Relaxed structures from a DFT study of P on B's site at the B core of the 30° Shockley partial in BP (F-43m)

They can include metastable forms and reference structures, such as a clean host or a free molecule. Learned potentials proposed many of the starting structures, and made any amorphous part.

The defect in the perfect supercell (B287P289, charge +2), relaxed in r2SCAN:
576
Lattice="16.6672 -15.714 0 16.6672 15.714 0 0 0 12.8304" pbc="T T T"
P 16.669 -13.748 0
B 18.521 -13.096 0
P 12.964 -11.127 0
P 18.517 -11.132 0
B 14.816 -10.475 0
B 20.369 -10.48 0.001
P 9.26 -8.51 0
P 14.814 -8.511 0
P 20.361 -8.516 0.001
B 11.111 -7.857 0
B 16.665 -7.857 0
B 22.214 -7.863 0.004
P 11.111 -5.893 0
P 16.662 -5.893 0
P 22.191 -5.898 0.008
B 7.409 -5.238 0
B 12.963 -5.239 0
B 18.513 -5.237 0.001
B 24.042 -5.228 0.032
P 7.409 -3.275 0
P 12.962 -3.275 0
P 18.513 -3.273 0
P 24.058 -3.262 0.001
P 29.641 -3.262 0.012
B 3.708 -2.619 0
B 9.26 -2.621 0
B 14.814 -2.62 0
B 20.365 -2.616 0.001
B 25.906 -2.592 0.032
P 3.706 -0.656 0
P 9.26 -0.658 0
P 14.814 -0.657 0
P 20.366 -0.652 0
P 25.921 -0.623 0.008
P 31.488 -0.649 0.002
B 0.005 0.002 0
B 5.557 -0.002 0
B 11.111 -0.004 0
B 16.666 -0.001 0
B 22.218 0.004 0.001
B 27.781 0.01 0.004
P 5.555 1.961 0
P 11.112 1.959 0
P 16.667 1.962 0
P 22.22 1.969 0
P 27.78 1.975 0.001
B 7.408 2.613 0
B 12.964 2.612 0
B 18.518 2.619 0
B 24.072 2.624 0.001
B 29.633 2.623 0.001
P 7.404 4.575 0.002
P 12.968 4.575 0.001
P 18.52 4.583 0
P 24.074 4.588 0
B 9.258 5.226 0
B 14.818 5.233 0
B 20.371 5.238 0
B 25.926 5.24 0
P 9.252 7.188 0.012
P 14.824 7.196 0.002
P 20.373 7.202 0
B 11.117 7.812 0.008
B 16.673 7.856 0
B 22.224 7.858 0
P 16.677 9.819 0.001
P 22.225 9.821 0
B 13.007 10.486 0.008
B 18.526 10.477 0
P 18.524 12.441 0
B 14.826 13.1 0
P 11.205 9.755 0.159
B 15.743 -13.094 1.604
P 15.741 -11.13 1.604
P 21.294 -11.134 1.605
B 12.038 -10.474 1.604
B 17.593 -10.477 1.604
P 12.037 -8.51 1.604
P 17.589 -8.513 1.604
P 23.141 -8.518 1.607
B 8.334 -7.856 1.604
B 13.889 -7.857 1.604
B 19.441 -7.858 1.606
P 8.334 -5.893 1.604
P 13.887 -5.893 1.604
P 19.434 -5.894 1.606
P 24.991 -5.903 1.615
B 10.186 -5.239 1.604
B 15.739 -5.238 1.604
B 21.284 -5.234 1.613
B 26.838 -5.228 1.642
P 4.632 -3.274 1.604
P 10.186 -3.275 1.604
P 15.739 -3.275 1.604
P 21.288 -3.271 1.605
P 26.859 -3.261 1.615
B 6.484 -2.62 1.604
B 12.037 -2.621 1.604
B 17.59 -2.619 1.604
B 23.14 -2.613 1.61
B 28.709 -2.611 1.61
P 0.93 -0.653 1.605
P 6.482 -0.657 1.604
P 12.037 -0.658 1.604
P 17.591 -0.655 1.604
P 23.143 -0.648 1.605
P 28.708 -0.645 1.607
B 2.781 0 1.604
B 8.334 -0.004 1.604
B 13.889 -0.003 1.604
B 19.442 0.001 1.604
B 24.992 0.011 1.613
B 30.56 0.004 1.605
P 2.778 1.963 1.604
P 8.333 1.959 1.605
P 13.89 1.96 1.604
P 19.444 1.965 1.604
P 24.998 1.975 1.606
P 30.558 1.969 1.605
B 4.63 2.616 1.604
B 10.185 2.612 1.604
B 15.741 2.616 1.604
B 21.295 2.621 1.604
B 26.852 2.624 1.606
P 10.185 4.574 1.607
P 15.744 4.579 1.604
P 21.297 4.585 1.604
P 26.852 4.588 1.604
B 6.479 5.233 1.605
B 12.039 5.221 1.606
B 17.595 5.237 1.604
B 23.148 5.24 1.604
P 12.051 7.18 1.622
P 17.598 7.2 1.604
P 23.15 7.204 1.604
B 8.327 7.85 1.61
B 13.898 7.851 1.606
B 19.448 7.857 1.604
P 13.914 9.816 1.622
P 19.45 9.821 1.604
B 15.758 10.479 1.606
B 21.3 10.476 1.604
P 15.749 12.443 1.607
B 17.599 13.097 1.604
P 16.668 -13.748 3.208
B 18.52 -13.095 3.208
P 12.963 -11.128 3.208
P 18.517 -11.132 3.208
B 14.815 -10.475 3.208
B 20.37 -10.478 3.208
P 9.26 -8.51 3.208
P 14.813 -8.511 3.208
P 20.366 -8.514 3.208
B 11.111 -7.857 3.208
B 16.665 -7.857 3.208
B 22.218 -7.858 3.209
P 11.111 -5.893 3.208
P 16.663 -5.893 3.208
P 22.215 -5.895 3.21
B 7.409 -5.238 3.207
B 12.962 -5.239 3.208
B 18.513 -5.237 3.209
B 24.066 -5.234 3.213
P 7.409 -3.275 3.208
P 12.962 -3.275 3.208
P 18.514 -3.273 3.208
P 24.07 -3.27 3.21
P 29.637 -3.27 3.212
B 3.707 -2.619 3.208
B 9.26 -2.621 3.208
B 14.814 -2.62 3.208
B 20.366 -2.616 3.209
B 25.92 -2.612 3.213
P 3.706 -0.655 3.208
P 9.26 -0.658 3.208
P 14.814 -0.657 3.207
P 20.366 -0.652 3.208
P 31.486 -0.651 3.209
P 25.926 -0.647 3.21
B 0.003 0.002 3.208
B 5.557 -0.002 3.208
B 11.111 -0.004 3.208
B 16.665 -0.001 3.208
B 22.218 0.003 3.209
B 27.778 0.005 3.209
P 5.555 1.962 3.208
P 11.112 1.959 3.208
P 16.667 1.962 3.207
P 22.22 1.968 3.208
P 27.779 1.97 3.208
B 7.407 2.615 3.208
B 12.964 2.612 3.208
B 18.518 2.619 3.208
B 24.072 2.624 3.209
B 29.631 2.622 3.208
P 7.406 4.578 3.209
P 12.968 4.574 3.211
P 18.521 4.582 3.208
P 24.074 4.587 3.208
B 9.258 5.232 3.209
B 14.818 5.233 3.208
B 20.371 5.238 3.208
B 25.926 5.24 3.208
P 9.258 7.194 3.212
P 14.823 7.196 3.211
P 20.373 7.202 3.207
B 11.11 7.85 3.212
B 16.673 7.856 3.208
B 22.224 7.858 3.207
P 11.12 9.815 3.229
P 16.677 9.82 3.211
P 22.225 9.821 3.207
B 12.969 10.48 3.212
B 18.526 10.477 3.208
P 18.524 12.441 3.208
B 14.821 13.098 3.209
B 15.743 -13.094 4.811
P 15.741 -11.13 4.811
P 21.295 -11.133 4.811
B 12.037 -10.475 4.811
B 17.593 -10.476 4.811
P 12.037 -8.511 4.811
P 17.59 -8.513 4.811
P 23.144 -8.516 4.811
B 8.334 -7.856 4.811
B 13.888 -7.857 4.811
B 19.442 -7.857 4.811
P 8.334 -5.893 4.811
P 13.887 -5.893 4.811
P 19.439 -5.894 4.811
P 24.996 -5.896 4.811
B 10.186 -5.239 4.811
B 15.738 -5.238 4.811
B 21.291 -5.236 4.811
B 26.844 -5.232 4.811
P 4.633 -3.274 4.811
P 10.185 -3.275 4.811
P 15.738 -3.275 4.811
P 21.291 -3.272 4.811
P 26.854 -3.268 4.811
B 6.484 -2.62 4.811
B 12.037 -2.621 4.811
B 17.59 -2.618 4.811
B 23.143 -2.615 4.811
B 28.705 -2.614 4.811
P 0.929 -0.654 4.811
P 6.483 -0.657 4.811
P 12.037 -0.658 4.811
P 17.59 -0.655 4.811
P 23.145 -0.65 4.811
P 28.707 -0.649 4.811
B 2.78 0 4.811
B 8.334 -0.003 4.811
B 13.889 -0.004 4.811
B 19.441 0.002 4.811
B 24.996 0.005 4.811
B 30.559 0.003 4.811
P 2.778 1.964 4.811
P 8.333 1.96 4.811
P 13.891 1.959 4.811
P 19.443 1.965 4.811
P 25 1.97 4.811
P 30.558 1.967 4.811
B 4.63 2.617 4.811
B 10.185 2.614 4.811
B 15.741 2.616 4.811
B 21.294 2.621 4.811
B 26.852 2.622 4.811
P 10.186 4.577 4.811
P 15.745 4.579 4.811
P 21.297 4.585 4.811
P 26.852 4.587 4.811
B 6.48 5.235 4.811
B 12.038 5.23 4.811
B 17.595 5.237 4.811
B 23.148 5.24 4.811
P 12.043 7.193 4.811
P 17.599 7.2 4.811
P 23.15 7.204 4.811
B 8.329 7.854 4.811
B 13.893 7.854 4.811
B 19.448 7.857 4.811
P 13.9 9.819 4.811
P 19.451 9.821 4.811
B 15.749 10.478 4.811
B 21.301 10.476 4.811
P 15.747 12.442 4.811
B 17.598 13.097 4.811
P 16.668 -13.748 6.415
B 18.52 -13.095 6.415
P 12.963 -11.128 6.415
P 18.517 -11.132 6.415
B 14.815 -10.475 6.415
B 20.37 -10.478 6.415
P 9.26 -8.51 6.415
P 14.813 -8.511 6.415
P 20.366 -8.514 6.414
B 11.111 -7.857 6.415
B 16.665 -7.857 6.415
B 22.218 -7.858 6.413
P 11.111 -5.893 6.415
P 16.663 -5.893 6.415
P 22.215 -5.895 6.412
B 7.409 -5.238 6.415
B 12.962 -5.239 6.415
B 18.513 -5.237 6.413
B 24.066 -5.234 6.41
P 7.409 -3.275 6.415
P 12.962 -3.275 6.415
P 18.514 -3.273 6.415
P 24.07 -3.27 6.413
P 29.637 -3.27 6.411
B 3.707 -2.619 6.415
B 9.26 -2.621 6.415
B 14.814 -2.62 6.415
B 20.366 -2.616 6.413
B 25.92 -2.612 6.41
P 3.706 -0.655 6.415
P 9.26 -0.658 6.415
P 14.814 -0.657 6.415
P 20.366 -0.652 6.414
P 31.486 -0.651 6.414
P 25.926 -0.647 6.412
B 0.003 0.002 6.415
B 5.557 -0.002 6.415
B 11.111 -0.004 6.415
B 16.665 -0.001 6.415
B 22.218 0.003 6.413
B 27.778 0.005 6.413
P 5.555 1.962 6.415
P 11.112 1.959 6.415
P 16.667 1.962 6.415
P 22.22 1.968 6.415
P 27.779 1.97 6.414
B 7.407 2.615 6.415
B 12.964 2.612 6.415
B 18.518 2.619 6.415
B 24.072 2.624 6.413
B 29.631 2.622 6.415
P 7.406 4.578 6.414
P 12.968 4.574 6.412
P 18.52 4.582 6.415
P 24.074 4.587 6.415
B 9.258 5.232 6.414
B 14.818 5.233 6.415
B 20.371 5.238 6.415
B 25.926 5.24 6.415
P 9.258 7.194 6.411
P 14.823 7.196 6.412
P 20.373 7.202 6.415
B 11.11 7.85 6.41
B 16.673 7.856 6.415
B 22.224 7.858 6.415
P 11.12 9.815 6.393
P 16.677 9.82 6.412
P 22.225 9.821 6.415
B 12.969 10.48 6.41
B 18.526 10.477 6.415
P 18.524 12.441 6.415
B 14.821 13.098 6.414
B 15.743 -13.094 8.018
P 15.741 -11.13 8.018
P 21.294 -11.134 8.018
B 12.038 -10.474 8.018
B 17.593 -10.477 8.018
P 12.037 -8.51 8.019
P 17.589 -8.513 8.018
P 23.141 -8.518 8.015
B 8.334 -7.856 8.019
B 13.889 -7.857 8.019
B 19.441 -7.858 8.017
P 8.334 -5.893 8.019
P 13.887 -5.893 8.019
P 19.434 -5.894 8.017
P 24.991 -5.903 8.007
B 10.186 -5.239 8.019
B 15.739 -5.238 8.018
B 21.284 -5.234 8.009
B 26.838 -5.228 7.981
P 4.632 -3.274 8.019
P 10.186 -3.275 8.019
P 15.739 -3.275 8.019
P 21.288 -3.271 8.017
P 26.859 -3.261 8.007
B 6.484 -2.62 8.019
B 12.037 -2.621 8.019
B 17.59 -2.619 8.018
B 23.14 -2.613 8.012
B 28.709 -2.611 8.012
P 0.93 -0.653 8.018
P 6.482 -0.657 8.019
P 12.037 -0.658 8.019
P 17.59 -0.655 8.019
P 23.143 -0.648 8.017
P 28.708 -0.645 8.015
B 2.781 0 8.019
B 8.334 -0.004 8.019
B 13.889 -0.003 8.019
B 19.442 0.001 8.018
B 24.993 0.011 8.009
B 30.56 0.004 8.018
P 2.778 1.963 8.018
P 8.333 1.959 8.018
P 13.89 1.96 8.019
P 19.444 1.965 8.019
P 24.998 1.975 8.017
P 30.558 1.969 8.018
B 4.63 2.616 8.018
B 10.185 2.612 8.019
B 15.741 2.616 8.019
B 21.295 2.621 8.018
B 26.852 2.624 8.017
P 10.185 4.574 8.016
P 15.744 4.579 8.018
P 21.297 4.585 8.019
P 26.852 4.588 8.018
B 6.479 5.233 8.018
B 12.039 5.221 8.016
B 17.595 5.237 8.019
B 23.148 5.24 8.018
P 12.051 7.18 8.001
P 17.598 7.2 8.018
P 23.15 7.204 8.019
B 8.327 7.85 8.012
B 13.898 7.851 8.017
B 19.448 7.857 8.019
P 13.914 9.816 8.001
P 19.45 9.821 8.019
B 15.758 10.479 8.016
B 21.3 10.476 8.019
P 15.749 12.443 8.016
B 17.599 13.097 8.019
P 11.205 9.755 9.464
P 16.669 -13.748 9.622
B 18.521 -13.096 9.622
P 12.964 -11.127 9.622
P 18.517 -11.132 9.622
B 14.816 -10.475 9.622
B 20.369 -10.48 9.622
P 9.26 -8.51 9.623
P 14.814 -8.511 9.623
P 20.361 -8.516 9.621
B 11.111 -7.857 9.623
B 16.665 -7.857 9.622
B 22.214 -7.863 9.618
P 11.111 -5.893 9.623
P 16.662 -5.893 9.622
P 22.191 -5.898 9.614
B 7.409 -5.239 9.623
B 12.963 -5.239 9.623
B 18.513 -5.237 9.621
B 24.043 -5.228 9.591
P 7.409 -3.275 9.623
P 12.962 -3.275 9.623
P 18.513 -3.273 9.622
P 24.058 -3.262 9.622
P 29.641 -3.262 9.611
B 3.708 -2.619 9.623
B 9.26 -2.621 9.623
B 14.814 -2.62 9.623
B 20.365 -2.616 9.621
B 25.906 -2.592 9.591
P 3.706 -0.656 9.622
P 9.26 -0.658 9.623
P 14.814 -0.657 9.623
P 20.366 -0.652 9.622
P 25.921 -0.623 9.614
P 31.488 -0.649 9.62
B 0.005 0.002 9.622
B 5.557 -0.002 9.623
B 11.111 -0.004 9.623
B 16.666 -0.001 9.623
B 22.218 0.004 9.621
B 27.781 0.01 9.618
P 5.555 1.961 9.622
P 11.112 1.959 9.622
P 16.667 1.962 9.623
P 22.22 1.969 9.622
P 27.78 1.975 9.621
B 7.408 2.613 9.622
B 12.964 2.612 9.623
B 18.518 2.619 9.623
B 24.072 2.624 9.622
B 29.633 2.623 9.622
P 7.404 4.575 9.62
P 12.968 4.575 9.622
P 18.52 4.583 9.623
P 24.074 4.588 9.622
B 9.258 5.226 9.622
B 14.818 5.233 9.622
B 20.371 5.238 9.623
B 25.926 5.24 9.622
P 9.252 7.188 9.611
P 14.824 7.196 9.62
P 20.373 7.202 9.623
B 11.117 7.812 9.614
B 16.673 7.856 9.622
B 22.224 7.858 9.623
P 16.677 9.819 9.622
P 22.225 9.821 9.623
B 13.007 10.486 9.614
B 18.526 10.477 9.623
P 18.524 12.441 9.622
B 14.826 13.1 9.622
B 15.745 -13.092 11.226
P 15.741 -11.129 11.226
P 21.29 -11.138 11.226
B 12.038 -10.474 11.226
B 17.593 -10.476 11.226
P 12.037 -8.51 11.226
P 17.589 -8.513 11.226
P 23.123 -8.533 11.226
B 8.334 -7.856 11.226
B 13.889 -7.857 11.226
B 19.441 -7.858 11.226
P 24.812 -5.959 11.226
P 8.334 -5.893 11.226
P 13.887 -5.893 11.226
P 19.434 -5.894 11.226
B 10.186 -5.239 11.226
B 15.739 -5.238 11.226
B 21.285 -5.235 11.226
P 26.851 -5.236 11.226
P 4.632 -3.274 11.226
P 10.186 -3.275 11.226
P 15.738 -3.275 11.226
P 21.286 -3.271 11.226
P 26.853 -3.074 11.226
B 6.484 -2.62 11.226
B 12.037 -2.621 11.226
B 17.59 -2.619 11.226
B 23.137 -2.611 11.226
B 28.742 -2.592 11.226
P 0.929 -0.654 11.226
P 6.483 -0.657 11.226
P 12.037 -0.658 11.226
P 17.59 -0.655 11.226
P 23.142 -0.646 11.226
P 28.715 -0.623 11.226
B 2.781 -0.001 11.226
B 8.334 -0.004 11.226
B 13.889 -0.003 11.226
B 19.442 0.001 11.226
B 24.993 0.01 11.226
B 30.57 0.01 11.226
P 2.777 1.962 11.226
P 8.333 1.959 11.226
P 13.89 1.96 11.226
P 19.444 1.965 11.226
P 24.998 1.975 11.226
P 30.56 1.973 11.226
B 4.63 2.614 11.226
B 10.185 2.612 11.226
B 15.741 2.616 11.226
B 21.295 2.621 11.226
B 26.852 2.624 11.226
P 10.186 4.575 11.226
P 15.744 4.579 11.226
P 21.297 4.585 11.226
P 26.852 4.588 11.226
B 6.477 5.222 11.226
B 12.038 5.226 11.226
B 17.595 5.237 11.226
B 23.148 5.24 11.226
P 12.053 7.188 11.226
P 17.598 7.2 11.226
P 23.15 7.204 11.226
B 8.321 7.812 11.226
B 13.899 7.85 11.226
B 19.448 7.857 11.226
P 13.908 9.811 11.226
P 19.45 9.821 11.226
B 15.753 10.479 11.226
B 21.3 10.476 11.226
P 15.748 12.442 11.226
B 17.599 13.097 11.226
